First-principles data

Compound & System & Functional & Remark & Harmonic frequency [1/cm] \\
\hline
β-Si$_3$N$_4$(10$\bar{1}$0) functionalized with NH$_2$ at 4.5/nm² and NH at 4.5/nm² & band of the bend of NH bonded to Hf and Si (one mode per cell) at the reacting site after the step N-H* + Hf(NMe2)4 → N-Hf(NMe2)3* + HNMe2, 1.3 nm² cell & GGA-PBEsol & such values missed their lab check in r2SCAN+rVV10; the product may have lower forms & 996 \\
OH-terminated amorphous SiO$_2$ (4.1 OH nm⁻²) & band of the Si-O stretch of OH bonded to Si (mixed with the bend of OH bonded to Si; motion of the slab's own bonds; the highest in wavenumber of 3 such; one mode per cell) at the reacting site after the step O-H* + SiMe3Cl → O-SiMe3* + HCl, 1.5 nm² cell & GGA-PBEsol & such values missed their lab check in r2SCAN+rVV10; one small patch, and a learned potential made the glass; the product may have lower forms & 1059 \\